First-principles data

ordered MgGe0.5Si0.5N2 [No. 121] / DFT-r2SCAN / electron band mass: 0.30 m_e